Calculated properties

| crystal | case | method | remark | peak total electron-impact ionization cross section [Å²] | electron energy at the peak of the ionization cross section [eV] |
|---|---|---|---|---|---|
| gaseous NbCl5(py) | name: pentachloro(pyridine)niobium | binary-encounter-Bethe (BEB) theory on Hartree-Fock orbitals with an ωB97M-V threshold | not checked against measurements | 29.8 | 75 |